compound	case	method	remark	result
the gas-phase dissociation AlH2F → AlHF + H	-	ωB97M-V//ωB97X-D3(BJ)	not checked against measurements	BDE(0 K) 3.63 eV
a-In–Ga–Zn–O with cation ratio In:Ga:Zn = 1:2:1	O atom (bonded to 2 In and 2 Ga at 1.92 to 2.42 Å), pristine structure from quench run 4	r2SCAN	such values missed their lab check; a learned potential made the glass	¹⁷O quadrupole coupling constant (C_Q) -2.76 MHz; quadrupolar asymmetry 0.38
a-In–Ga–Zn–O with cation ratio In:Ga:Zn = 2:3:1	O atom (bonded to 2 In and 1 Ga at 1.80 to 2.18 Å), pristine structure from quench run 1	r2SCAN	such values missed their lab check; a learned potential made the glass	¹⁷O quadrupole coupling constant (C_Q) 4.12 MHz; quadrupolar asymmetry 0.37
H/Si(001)-(2×1)	band of the bend of SiH bonded to B and two Si (mixed with the rock of BH2 bonded to two Si; the higher in wavenumber of 2 such; one mode per cell) at the reacting site after the step BH3(g) + H* → BH2* + H2(g) (at a surface Si atom), cell covering 2.4 square nanometres	rev-vdW-DF2	the product may have lower forms	harmonic frequency 607 cm⁻¹
the gas-phase reaction Si(CH3)3(N(CH3)2) + cyclo[OSiH2OSiH2OSiH2] → Si(CH3)3(OSiH2OSiH2OSiH2N(CH3)2)	second reactant: a molecular model of a siloxane ring of three Si; surface modeled: silica	ωB97X-D3(BJ)	-	internuclear distance R(Si-N) of the ruptured bond in the reaction product 4.55 angstrom; Si-N Mayer BO (cleaved bond, product) 0.00; product Si-O bond length (bond formed by the reaction) 1.66 angstrom; product Mayer bond order for the newly created Si–O bond 1.03; product Si-N bond length (bond formed by the reaction) 1.71 angstrom; product Mayer bond order for the newly created Si–N bond 1.12
clean TiN(100)	N atom (bonded to 2 C and Si) of intact adsorbed SiH(NMe2)3, surface coverage 0.86 nm⁻²	r2SCAN on r2SCAN+rVV10 geometries	-	ground-state partial charge on N from Bader analysis -1.52 e
wurtzite BeO with Mg on 25% of the cation sites	stress-free, one quasi-random Be36Mg12O48 cell	r2SCAN	the same calculation in HSE06 missed its lab check	computed band gap (counting any defect levels) 6.52 eV
Cu(111) (clean)	gain peak (mostly the wag of CH2 bonded to C and S) in the infrared difference spectrum (after less before, reacting groups only, field normal to the surface, 20 cm-1 line width) of the step EtSH → SEt* + H* (EtSH dissociates at a bond to H), cell covering 0.9 square nanometres	r2SCAN+rVV10	not checked against measurements; the product may have lower forms	per-cell gain in infrared absorption intensity, given as that of one equally tall line 10 km/mol
pair of neutral Kr and Mo atoms in vacuum	lowest of the calculated electronic states	scalar-relativistic r2SCAN	-	highest occupied orbital eigenvalue ε_H at 2.2 Å -3.10 eV; highest occupied orbital eigenvalue ε_H at 2.4 Å -3.40 eV; highest occupied orbital eigenvalue ε_H at 2.6 Å -3.70 eV; highest occupied orbital eigenvalue ε_H at 2.8 Å -3.98 eV; highest occupied orbital eigenvalue ε_H at 3 Å -4.22 eV; highest occupied orbital eigenvalue ε_H at 3.25 Å -4.45 eV
surface reaction MoO(OH)Cl2(ads) + H(ads) → MoOCl2(ads) + H2O(ads) on Mo(321)	-	RPBE//rev-vdW-DF2	this method puts whole depositions too far uphill	reaction energy for separately adsorbed reactants and products 1.15 eV
a-In–Ga–Zn–O with cation ratio In:Ga:Zn = 2:1:2	O atom (bonded to 2 In and 2 Zn; 3.81 Å from the defect) at an O vacancy holding two H (charge +2; as one H on metal and a hydroxyl; the missing O was bonded to 2 In and 2 Zn; nearest metals In at 2.2 Å, In at 2.6 Å, Zn at 2.7 Å, Zn at 3.0 Å and In at 3.8 Å)	LAK on r2SCAN geometries	such values missed their lab check; a learned potential made the glass; the structure isn't a minimum in HSE06	¹⁷O quadrupole coupling constant (C_Q) -1.12 MHz
the gas-phase ligand exchange Pt(MeCp)(CH3)3 + Al(CH3)3 → Pt(CH3)4 + Al(MeCp)(CH3)2	-	ωB97X-D3(BJ)	-	first reactant's reacting Pt–C bond length 2.31 angstrom; first-reactant Mayer bond order for the Pt–C bond that undergoes reaction 1.36; atomic charge of Pt in the first reactant from Hirshfeld population analysis 0.49 e; length of the aluminum–carbon bond that reacts in the second reactant 1.96 angstrom; Mayer bond order (MBO) of the reactive Al–C bond in the second reactant 1.05; Al Hirshfeld charge (reactant 2) 0.59 e